Within r2SCAN, NbNi₄Pd (F4̄3m) is found to have a ⟨q_Bader⟩(Nb) of 1.45 e, a ⟨q_Bader⟩(Ni) of -0.24 e and a ⟨q_Bader⟩(Pd) of -0.50 e. Within r2SCAN+rVV10, K₂Ce₂MgSe₆ (C2/m) is found to have a ⟨q_Bader⟩(K) of 0.81 e, a ⟨q_Bader⟩(Ce) of 1.86 e, a ⟨q_Bader⟩(Mg) of 1.69 e and a ⟨q_Bader⟩(Se) of -1.17 e. Within r2SCAN, Ca₆AuZn₅ (Cmmm) is found to have a ⟨q_Bader⟩(Ca) of 1.31 e, a ⟨q_Bader⟩(Au) of -1.74 e and a ⟨q_Bader⟩(Zn) of -1.22 e. Within r2SCAN+rVV10, Sn2S3 (P21/m) is found to have a ⟨q_Bader⟩(Sn) of 1.38 e and a ⟨q_Bader⟩(S) of -0.92 e.